Calculated properties

Formula & Symmetry & System & Theory & Lowest zone-centre optic mode frequency (negative when imaginary) [cm-1] \\
\hline
monoclinic In$_{2}$GaAsPSb & Cm & sheared by +3.38% between the [100] and [010] axes & PBEsol & 45.51 \\
InP & P63/mmc & at 2 GPa & GFN1-xTB (tight binding) & 102.4 \\